Q: What does MACE-MPA-0 (machine-learned potential) give for tetragonal WPd₂Pt (#139)?
A: The GH is 101.7 GPa, the Young's modulus (Voigt–Reuss–Hill average) is 268.3 GPa, the C11 is 333.6 GPa, the C12 is 222.9 GPa, the C13 is 188.8 GPa and the C33 is 357.2 GPa.

Task: estimate the LDA result for tetragonal HfZrCoSi₂ (#119).
Answer: wavenumber of the lowest-lying optical phonon at the Brillouin zone centre (negative if imaginary) 78.89 cm⁻¹

Task: estimate the r²SCAN result for CoMo2Ru3 (P-6m2).
Answer: volume 13.9 Å^3/atom

Q: What does PBEsol give for a 2D form of TiS₂?
A: The average two-dimensional elastic modulus E2D is 80.57 N/m.

Task: estimate the HISS result for C3H6N8 (P-1) (+2% biaxial strain in the (001) plane).
Answer: computed energy gap 5.95 eV

Task: estimate the PBEsol result for tetragonal MgNa₂SnS₄ (#82) (using the MgNa₂SnSe₄ cell parameters).
Answer: mean nearest-neighbour distance 2.589 Å and average distance from the S site to its 4 nearest neighbors 2.743 Å

Task: estimate the PET-OMat-S (machine-learned potential) result for tetragonal Mn₃Ni (#139).
Answer: formation energy -0.05 eV per atom

Q: What does r²SCAN give for tetragonal AuAlTe₂ (#122)?
A: The C13 is 47.55 GPa, the C33 is 72.11 GPa, the C44 is 27.93 GPa, the Hill-averaged Poisson ratio is 0.334, the polycrystalline longitudinal sound velocity is 3.551 km/s and the vt (polycrystal) is 1.772 km/s.